Crystal & Symmetry & System & Functional & Result \\
\hline
ordered InAs$_{0.875}$P$_{0.125}$ & No. 216 & indium vacancy (VIn), crystallographic site 16e, x/a = 0.13, y/b = 0.13, z/c = 0.13 & HSE06 hybrid DFT & trap level E$_t$ − E$_v$ (3+/1+) 0.26 eV; trap depth E$_c$ − E$_t$ (3+/1+) 0.27 eV \\
MnN$_2$Zr$_4$ & No. 63 & - & r2SCAN+SOC & magnetocrystalline anisotropy K 0.020 MJ/m³; magnetic anisotropy ΔE 0.014 meV per magnetic atom \\
FeSb$_2$Ti$_6$ & No. 189 & - & r2SCAN+SOC & orbital contribution to the Fe magnetic moment with spins oriented along the c axis 0.032 Bohr magnetons; orbital moment per Fe atom (M ∥ a) 0.029 Bohr magnetons \\
Ir$_2$Se$_2$Y$_7$ & No. 44 & - & r2SCAN meta-GGA & zz component of the Ir electric-field-gradient tensor in its principal axis system 27.2 ×10²¹ V/m²; EFG asymmetry parameter η at the Ir site 0.95; magnitude of e²qQ/h at the Ir site 536 MHz; highest Ir NQR frequency 306 MHz \\